{"formula": "Ca2Cu4SiGe", "sg": "P-3m1", "xc": "PET-OMAD-S (machine-learned potential)", "lowest optical phonon at the zone centre (negative if imaginary) [cm⁻¹]": 54.71}
{"formula": "FrPbSb", "sg": "C2/m, no. 12", "xc": "DFT-r2SCAN", "density of states within about 0.4 eV of the Fermi level [states/eV per atom]": 0.180}
{"formula": "Cs2PoAt6", "sg": "Fm-3m", "xc": "DFT-r2SCAN", "volume [Å³ per atom]": 51.4}
{"formula": "Mg2CuAl", "case": "(0001)-oriented film, film thickness ~13 Å, plane indexed on the ordered lattice, Cd replacing the outermost Mg atoms", "xc": "HLE17", "work function [eV]": 4.07}
{"formula": "La5FeAg2", "case": "(010)-oriented film, ca. 12 Å thick, in the ordered crystal's own setting", "xc": "DFT-PBEsol", "work function [eV]": 3.06}
{"formula": "Ni3In", "sg": "P6_3/mmc, no. 194", "case": "Sn_Ni, 1 of 18 replaced", "xc": "DFT (LDA)", "remark": "doubtful", "net spin moment of the cell [μB]": 0.000}
{"formula": "MoRh2Cu", "sg": "I4/mmm, no. 139", "xc": "DFT-PBEsol", "remark": "without LO-TO splitting", "highest zone-center phonon frequency [cm⁻¹]": 223}
{"formula": "Hf2ZrC2N (10-10) surface", "sg": "P-3m1, no. 164", "case": "11.3 Å thick film", "xc": "DFT-PBEsol", "density of states within about 0.2 eV of the Fermi level [states/eV per atom]": 0.404}
{"formula": "NbRh", "sg": "Pmma, no. 51", "case": "Cd_Rh (site 2 of 2), dopant: Cd, 8.33%", "xc": "DFT-HSE06", "density of states within about 0.4 eV of the Fermi level [states/eV per atom]": 0.671}
{"formula": "NaCaClBr2", "sg": "Cmcm, no. 63", "case": "Se_Br, 1 of 12 replaced", "xc": "SCAN0", "theoretical gap between filled and empty levels [eV]": 3.406, "net spin moment of the cell [μB]": 1, "largest spin moment on one atom [μB]": 0.530}
{"formula": "Sr2IrAuIn4 (010) surface", "sg": "Amm2, no. 38", "case": "6.7 Å thick film", "xc": "DFT-HSE06", "work function [eV]": 3.28}
{"formula": "Cs2KRhF6 (110) surface", "sg": "Fm-3m, no. 225", "case": "12.7 Å thick film", "xc": "DFT-HSE06", "mean distance to the nearest neighbour [Å]": 2.241, "distance between the film's outermost nuclei [Å]": 12.05, "shortest distance between two atoms [Å]": 1.950}
{"formula": "SrLaO4", "sg": "C2/m, no. 12", "xc": "M11-L", "density of states within about 0.4 eV of the Fermi level [states/eV per atom]": 0.927}
{"formula": "LaFeIn5", "sg": "P4/mmm, no. 123", "case": "Pb_In (12-fold site), 1 of 20 replaced", "xc": "DFT-r2SCAN", "remark": "not the ground state", "substitution energy [eV]": 0.10}
{"formula": "TaRuFeAl", "sg": "F-43m, no. 216", "xc": "DFT-PBEsol", "lowest optical phonon at the zone centre (negative if imaginary) [cm⁻¹]": 189.8}
{"formula": "Ga4As2PBi", "sg": "P-42m, no. 111", "xc": "DFT-HSE06", "volume [Å³ per atom]": 24.2}
{"formula": "ScAl2Si2 (0001) surface", "sg": "P-3m1, no. 164", "case": "12.3 Å thick film", "xc": "DFT-HSE06", "remark": "doubtful", "density of states within about 0.2 eV of the Fermi level [states/eV per atom]": 0.357}
{"formula": "CuCoSi", "sg": "P-62m, no. 189", "xc": "DFT-r2SCAN", "formation energy [eV per atom]": -0.19}
{"formula": "K2LiSb", "sg": "Cmcm, no. 63", "xc": "MS-PBEl", "theoretical widest gap near the Fermi level [eV]": 1.306, "theoretical gap between filled and empty levels [eV]": 1.306}
{"formula": "Ni6InSb", "sg": "P-6m2, no. 187", "case": "neutral Sb_Ni (site 1 of 2), 24-atom host supercell, chemical potentials taken from the elemental phases", "xc": "DFT-r2SCAN", "formation energy [eV]": 1.78}
{"formula": "La2ZnPtO6 (010) surface", "sg": "P2_1/c, no. 14", "case": "8.6 Å thick film", "xc": "DFT-PBEsol", "ionization potential [eV]": 5.13}
{"formula": "ZrTi3Te8", "sg": "R-3m, no. 166", "case": "two-dimensional crystal, 3 layers thick", "xc": "DFT-r2SCAN", "remark": "doubtful", "density of states within about 0.2 eV of the Fermi level [states/eV per atom]": 0.300}
{"formula": "hcp Cu", "sg": "P6_3/mmc, no. 194", "case": "In_Cu, 1-in-36 doping, with +1.5% equibiaxial strain parallel to (0001)", "xc": "DFT-PBEsol", "remark": "doubtful", "density of states within about 0.4 eV of the Fermi level [states/eV per atom]": 0.336}
{"formula": "In3AlN3P", "sg": "P3m1, no. 156", "case": "O_N (next to 1 Al), 1 of 12 replaced", "xc": "optPBE-vdW", "remark": "doubtful: it includes the strain energy of another functional's geometry", "substitution energy [eV]": -2.22}
{"formula": "YbCuAl2", "sg": "C2/m", "case": "neutral Al vacancy, 36-atom cell, from the pure elements", "xc": "DFT-r2SCAN", "remark": "doubtful: it includes the strain energy of another functional's geometry", "formation energy [eV]": 1.54}
{"formula": "Ir2Si", "sg": "Pnma, no. 62", "case": "Ge_Si, 1 of 8 replaced", "xc": "DFT-PBEsol", "density of states within about 0.4 eV of the Fermi level [states/eV per atom]": 0.485}
{"formula": "KIn2ClBr2", "sg": "I4/mmm, no. 139", "xc": "DFT-r2SCAN", "lattice constant a [Å]": 4.618, "lattice constant c [Å]": 19.68}
{"formula": "PbSb2O6-type CaSb2O6", "sg": "P-31m, no. 162", "xc": "mTASK", "mean electron effective mass [electron masses]": 0.53}
{"formula": "NaSrAs (110) surface", "sg": "F-43m, no. 216", "case": "15.1 Å thick film", "xc": "DFT-HSE06", "mean distance to the nearest neighbour [Å]": 3.059, "distance between the film's outermost nuclei [Å]": 12.64, "shortest distance between two atoms [Å]": 3.021}
{"formula": "CdSbO2F", "sg": "P2_1/m, no. 11", "xc": "SevenNet-0+D3(BJ) (machine-learned potential)", "remark": "doubtful: the cell is unstable against strain in DFT", "bulk modulus [GPa]": 52}
{"formula": "Sr5Se4Te", "sg": "I4/m", "case": "(001) surface, 9.4 Å film", "xc": "HSEsol", "ionization potential [eV]": 5.04}
{"formula": "Be12Fe", "sg": "I4/mmm, no. 139", "case": "neutral Fe_Be (12-fold site), supercell of 52 atoms", "xc": "DFT-HSE06", "density of states within about 0.4 eV of the Fermi level [states/eV per atom]": 0.142, "spin polarisation near the Fermi level [%]": -13.65, "net spin moment of the cell [μB]": 10.39, "largest spin moment on one atom [μB]": 2.903}